{"compound": "α-cristobalite SiO2(101) with 4.9 single silanols per nm²", "system": "Ga atom (in C2H6GaN; bonded to N, and to 2 O of the surface) of the adsorbed product of the step O-Ga(NMe2)2* + H → O-Ga(NMe2)* + HNMe2 (earlier: Ga(NMe2)3 monomer binds at O-H and loses NMe2 as HNMe2), coverage 0.61 per nm²", "method": "r2SCAN+rVV10", "remark": "the product may have lower forms", "Ga–N bond length [Å]": 1.93, "shortest Ga–O bond length to the surface [Å]": 1.82, "longest Ga–O(surf) bond length [Å]": 2.21, "height above the topmost non-hydrogen atom of the adsorbate-free surface [Å]": 1.0}